Simulation summary

Q: What does RPBE//r2SCAN+rVV10 give for the reaction O-H* + AlMe2Cl → O-AlMe2* + HCl (first ligand exchange) on hydroxylated Al2O3(0001) of the α phase, with 15.3 bridging OH groups per nm² (calculated in a cell of 1.37 square nanometers) (remark: r2SCAN+rVV10 missed its lab check on barriers; a lower path may exist; the saddle may be that of another motion)?
A: The activation energy E_a measured from the adsorbed state is 1.32 eV, the E(TS) − E(separated reactants) is 0.66 eV, the E_a,rev (from adsorbed products) is 0.26 eV and the effective barrier with desorption included (largest climb from any state to a later one along the reaction path) is 1.32 eV.

Q: What does rev-vdW-DF2//r2SCAN+rVV10 give for the etch step (*NH)SiF(CH3)2 + HF(g) + H2O(g) → *NH2 + H2O(g) + SiF2(CH3)2(g) (HF breaking the last Si-N back bond, with H2O as the proton's relay) on α-cristobalite SiO2(101) with 4.9 single silanols per nm² (1.63 nm² cell) (remark: r2SCAN+rVV10 missed its lab check on barriers; a higher saddle may lie on the way)?
A: The E_a (from the adsorbed state) is 0.73 eV, the ΔE‡ measured from the separated reactants is -0.62 eV, the reverse barrier height measured from the adsorbed product state is 0.78 eV and the effective barrier (largest energy rise from an earlier to a later state along the pathway, including desorption) is 0.82 eV.

Task: estimate the HSE06-D3(BJ)//r2SCAN+rVV10 result for the etch step (*Si)2(*SiH)SiH + I(g) → (*Si)2(*SiH)Si• + HI(g) (I• taking H) on (2×1) Si(100) with one hydrogen atom chemisorbed on each atom of the surface dimers (computational cell spanning 1.18 nm² in the surface plane) (remark: this method missed its lab check on barriers; a lower path may exist; its electronic state is in doubt; semilocal DFT tends to lower or remove radicals' barriers; the gas has taken charge in one state, which semilocal DFT tends to put too low; the products lie above the transition state; the saddle covers only part of the step).
Answer: E_a (from the adsorbed state) -0.04 eV and effective barrier (largest energy rise from an earlier to a later state along the pathway, including desorption) 0.60 eV

Q: What does RPBE//r2SCAN+rVV10 give for the reaction SiH(NMe2)3 → SiH(NMe2)2* + NMe2* (dissociative adsorption) on bare p(2×2) reconstruction of Ge(100), dimers buckled (cell cross-section 1.28 nm² parallel to the surface) (remark: r2SCAN+rVV10 missed its lab check on barriers; a higher saddle may lie on the way)?
A: The E_a from the adsorbed state is 0.71 eV, the apparent barrier referenced to separated reactants is 1.29 eV, the reverse barrier is 0.92 eV and the overall barrier height, largest energy difference between any state and a later, higher one is 1.29 eV.

Q: What does r2SCAN+rVV10 give for the etch step *Hf + *OH + HF(g) + NH3(g) → *Hf-F + H2O(g) + NH3(g) (HF turning OH into H2O, with NH3 as the proton's relay) on amorphous HfO2 surface with an OH density of 6.7 nm⁻² (simulation cell with a 1.19 nm² cross-section parallel to the surface) (remark: not checked against measurements; a higher saddle may lie on the way; one patch of a glass that a learned potential made; the saddle covers only a later part of the step)?
A: The activation energy from the initial state is 0.04 eV and the energy of the TS referenced to the separated reactants is -1.63 eV.

Q: What does HSE06-D3(BJ)//r2SCAN+rVV10 with a ωB97M-V cluster correction give for the reaction SiH4(g) + H* → SiH3* + H2(g) (exchange with a surface group; the molecule's Si atom gives one of its own H atoms to the leaving group, and takes the surface's) at a surface Si atom on 4H-SiC(11-20) with an adlayer of H (calculated in a cell of 1.07 square nanometers) (remark: not checked against measurements; the saddle covers only part of the step)?
A: The activation energy E_a measured from the adsorbed state is 2.52 eV, the E(TS) − E(separated reactants) is 2.27 eV, the E_a,rev (from adsorbed products) is 2.09 eV and the effective barrier with desorption included (largest climb from any state to a later one along the reaction path) is 2.52 eV.

Q: What does rev-vdW-DF2//r2SCAN+rVV10 give for the etch step (*NH)2(*O)Si(OH) + HF(g) + HF(g) → (*NH)2(*O)SiF + HF(g) + H2O(g) (HF replacing OH, with a second HF as the proton's relay) on amorphous Si2N2O surface bearing 1.7 NH2 groups, 3.4 OH groups and 3.4 NH groups per square nanometer (fourfold-coordinated Si, initially 1.62/1.66 Å from its O neighbors and 1.70/1.73 Å from its N neighbors, 1.62 Å bond dissociates, 1.18 nm² simulation cell) (remark: r2SCAN+rVV10 missed its lab check on barriers; a higher saddle may lie on the way; its edge-sharing tetrahedra may be unusually reactive; one patch of a glass that a learned potential made; one site of one small amorphous model; the saddle covers only a later part of the step; the surface is metastable, as it has a lower form)?
A: The E_a (from the adsorbed state) is 1.56 eV and the ΔE‡ measured from the separated reactants is -0.12 eV.

Q: What does r2SCAN+rVV10 give for the reaction H2(g) + C2H5* → H* + C2H6(g) (exchange with a surface group; the molecule's H atom bonds to the surface group's C atom, and the rest of the molecule stays on the surface) at a surface In atom on otherwise hydrogen-covered InN(0001) surface (3/4 ML H, with an H-terminated In neighbour, 1.30 nm² supercell) (remark: not checked against measurements)?
A: The E_a from the adsorbed state is 0.98 eV, the apparent barrier referenced to separated reactants is 0.80 eV and the activation energy of the reverse reaction starting from the adsorbed products is 1.40 eV.

Task: estimate the r2SCAN+rVV10 result for the etch step XeF2(g) → F (on 3 Ni) + XeF (on 2 Ni) (XeF2 breaking its Xe-F bond) on bare Ni(111) (0.83 nm² cell) (remark: not checked against measurements; no saddle was found).
Answer: activation energy from the initial state 0.00 eV

Task: estimate the RPBE//r2SCAN+rVV10 result for the reaction N-ZrCl3* + NH3 → N-ZrCl2(NH2)* + HCl (co-reactant's ligand exchange; following N-H* + ZrCl4 → N-ZrCl3* + HCl; the grafted Zr is bonded to one N and three NH2 of the surface) on β-Si3N4(0001) surface with 6.0 NH2/nm² and 6.0 NH/nm² (cell cross-section 1.50 nm² parallel to the surface) (remark: r2SCAN+rVV10 missed its lab check on barriers; the saddle may be that of another motion).
Answer: activation barrier, largest rise from a minimum to a saddle 1.52 eV and apparent barrier referenced to separated reactants 1.32 eV

Q: What does rev-vdW-DF2//r2SCAN+rVV10 give for the reaction SiCl4 → SiCl3* + Cl* (dissociative adsorption) on bare Cu(111) (0.88 nm² cell) (remark: r2SCAN+rVV10 missed its lab check on barriers)?
A: The E_a from the adsorbed state is 0.82 eV, the apparent barrier referenced to separated reactants is 0.47 eV, the reverse barrier is 1.50 eV and the overall barrier height, largest energy difference between any state and a later, higher one is 0.82 eV.

Q: What does r2SCAN on r2SCAN+rVV10 geometries give for the reaction Al-O + NH3 → Al-NH2 + H-O of one molecule with one Al-O bond in amorphous Al3O3N (at one 1.78 Å bond picked for a low transition state and for a low product, with the attacked Al bonded to 4 O and 1 N, and the leaving O to 3 Al at angles of 131° and 134° to the bond) (remark: barely checked against measurements; a learned potential made the glass; other bonds change too; probably about 0.2 eV too low, to judge by coupled cluster on molecules; the search is unsure in glasses with a metal; includes the molecule's move from another atom, where it may react more easily; the attacked bond doesn't fully break)?
A: The transition-state energy above the molecule's lowest state beside the bond is 0.72 eV.

Task: estimate the RPBE//r2SCAN+rVV10 result for the reaction O-H* + O-Ta(NtBu)(NEt2)2* → (O)2Ta(NtBu)(NEt2)* + HNEt2 (later ligand exchange; following O-H* + Ta(NtBu)(NEt2)3 → O-Ta(NtBu)(NEt2)2* + HNEt2; the grafted Ta is bonded to one O of the surface) on amorphous Ta2O5 surface with an OH density of 4.7 nm⁻² (cell cross-section 1.27 nm² parallel to the surface) (remark: r2SCAN+rVV10 missed its lab check on barriers; may be largely strain; one patch of a glass that a learned potential made; other bonds change too; the starting surface has a lower form).
Answer: energy barrier 0.53 eV, activation energy of the reverse reaction starting from the adsorbed products 0.18 eV and overall reaction barrier, maximum energy rise from any state to a subsequent state, including product desorption 0.53 eV

Task: estimate the r2SCAN+rVV10 result for the reaction SiH3* → SiH2* + H* (decomposition of an adsorbed fragment; the group's H moves to a surface C atom that is bonded to its site) at two bonded surface atoms (C-SiH3 and bare C) on otherwise hydrogen-covered diamond (110) surface (calculated in a cell of 1.07 square nanometers) (remark: this method missed its lab check on barriers; the reference surface relaxed to a lower form).
Answer: energy barrier 1.01 eV and reverse barrier 1.10 eV

Task: estimate the r2SCAN+rVV10 result for the etch step *ZrBr + HBr(g) → *ZrBr-Br + H (on 1 O), where Br is shared with Zr (HBr splitting its H-Br bond; once the site has reacted with 1 HBr) on ZrO2(001) (monoclinic, clean surface) (computational cell spanning 1.07 nm² in the surface plane) (remark: not checked against measurements; a lower path may exist; the saddle may be that of another motion; the surface is metastable, as it has a lower form).
Answer: E_a (from the adsorbed state) 0.22 eV, ΔE‡ measured from the separated reactants -0.29 eV, reverse barrier 1.07 eV and ΔE‡_overall (maximum of E_j − E_i with state j after state i) 0.22 eV

Q: What does RPBE//r2SCAN+rVV10 give for the etch step (*Ge)(*Si)(*SiCl)GeCl + Cl(g) → (*Si)(*SiCl)GeCl2 + *Ge• (Cl• breaking the Ge-Ge back bond) on Si0.5Ge0.5(100)(2×1) with one Cl per dimer atom (at a site where one Ge atom starts bonded to Cl at 2.16, Si at 2.41, Si at 2.47, Ge at 2.44 Å, 1.22 nm² cell) (remark: r2SCAN+rVV10 missed its lab check on barriers; a structure isn't fully relaxed; its electronic state is in doubt; one random arrangement of the alloy; other bonds change too; semilocal DFT tends to lower or remove radicals' barriers; the saddle may be that of another motion)?
A: The activation energy from an intermediate is 0.37 eV, the barrier for the reverse step, starting from an intermediate is 1.04 eV and the maximum energy climb along the reaction path, from any state to a later one is 0.37 eV.